DFT results

When Cr1 Mo2 O6 Ta1 (space group R3, #146) is calculated with r2SCAN+rVV10 (remark: doubtful), the volume is 10.7 Å³/atom. We ran HSE06+D3(BJ) on Hf2TiS4Se2 (space group P3m1) and found that its theoretical band gap is 0.73 eV. We ran MS0 on Al3 Ti4 (space group P6/mmm, #191) ([1-100]–[0001] shear strain: +3%) and found that its density of states within about 0.2 eV of the Fermi level is 0.523 states/eV per atom, its energy relative to the unstrained cell is 4.074 meV/atom and its shear stress is 2.629 GPa. We ran GGA-PBEsol on Cu3 Ta1 (space group P4/mmm, #123) and found that its density is 11.59 g/cm³, its mean distance to the nearest neighbour is 2.624 Å, its lattice constant a is 3.711 Å, its lattice constant c is 3.867 Å and its mean distance from the Ta site to its 12 nearest neighbours is 2.661 Å.